Crystal  Symmetry  Case  Method  Result
Mo3Si  Pm-3n  Ni in an interstitial position (Ni_{i})  r²SCAN  Bader charge on Ni -0.85 e; local magnetic moment on Ni 0 μ_B; relaxation volume ΔV_rel 16.6 Å^3; shortest nickel-molybdenum distance 2.19 Å; shortest nickel-silicon distance 2.25 Å
RuSi  Pm-3m  Ni diffusing interstitially  r²SCAN  QTAIM (Bader) net atomic charge of Ni at the saddle point -0.88 e; magnetic moment of Ni at the transition state 0 μ_B; V_rel (saddle point) 20.3 Å^3; minimum Ni-Si distance at the transition state 1.98 Å; minimum Ni-Ru distance at the transition state 2.19 Å